Simulation summary

BaPbZr2O6 (space group Pmm2) by MACE-MPA-0 (machine-learned potential) => enthalpy of formation -2.98 eV per atom
Ti2Pt2GeSi (space group R3m), neutral Ge-on-Ti antisite (site 1 of 2), 24-atom cell, from the pure elements by PET-MAD-S 1.6+D3(BJ) (machine-learned potential) => formation energy E_f 2.47 eV